First-principles data

At the HSEsol+SOC level, LaTaNi₂Ge₂ (space group No. 164) shows a density of states N(E) averaged over approximately E_F ± 0.2 eV of 0.490 states/eV per atom.